At the B3LYP-D4/C-PCM with no outer waters level, Fe(SO₃)(H₂O)₅⁺ (aq) (octahedral, sextet, ligand bound by 1 O; ligand, in any protonation state: sulfite) shows a d(Fe–O_ligand) of 1.865 Å, a shortest Fe–O(water) distance of 2.063 Å and a Fe–H2O bond length (max) of 2.130 Å.